First-principles data

r2SCAN+rVV10 run on Al4 S1 Se2 Te1 (space group #156) finished: ΔE_f = -0.7 eV atom⁻¹